DFT results

formula  functional  remark  hole barrier [eV]
HfIr–HfO₂ interface  r2SCAN with HSE06 band edges  a learned potential made the glass; doubtful  4.075
Mo on amorphous ZrO2  r2SCAN with HSE06 band edges  a learned potential made the glass; doubtful  3.844
Mo₃Zn–HfO₂ interface  r2SCAN with HSE06 band edges  a learned potential made the glass; doubtful  3.942
B2 PrCd (100) on hexagonal PbI₂ (0001) [4H polytype]  r2SCAN+rVV10 with HSE06 band edges  this method failed a lab check: a barrier's change between two metals on one substrate; 4f levels left out  2.11
crystalline WAlC2 on amorphous ZrO2 with 2 O/nm² between them  r2SCAN with HSE06 band edges  a learned potential made the glass; doubtful  4.142
Mn₃Pt–HfSiO₄ interface  r2SCAN with HSE06 band edges  a learned potential made the glass; doubtful  4.33
Pb₃Ir–ZrO₂ interface  r2SCAN with HSE06 band edges  a learned potential made the glass; doubtful  3.775
pyrite CuS₂ (100) on cubic PbS (100)  r2SCAN+rVV10 with HSE06 band edges  this method failed a lab check: a barrier's change between two metals on one substrate  -0.19
crystalline Ta₃VC₄–ZrO₂ interface  r2SCAN with HSE06 band edges  a learned potential made the glass; doubtful  3.949
crystalline PtRe–HfO₂ interface, with 7 O/nm² at the interface  r2SCAN with HSE06 band edges  a learned potential made the glass; doubtful  2.002
crystalline NbVN₂–HfO₂ interface  r2SCAN with HSE06 band edges  a learned potential made the glass; doubtful  4.187
Nb₃Mo–Al₂O₃ interface  r2SCAN with HSE06 band edges  a learned potential made the glass; doubtful  4.535
Al₂Zn₂O₅ in contact with GaN  r2SCAN with hybrid band edges  a learned potential made the glass  1.171
crystalline Nb₃Cd–ZrO₂ interface, with 4.5 O/nm² at the interface  r2SCAN with HSE06 band edges  a learned potential made the glass; doubtful  4.105
largely disordered AuRu on amorphous HfO2 with 7 O/nm² between them  r2SCAN with HSE06 band edges  a learned potential made the glass; doubtful  1.937
Sr–SiO₂ interface  r2SCAN with HSE06 band edges  a learned potential made the glass; doubtful  6.449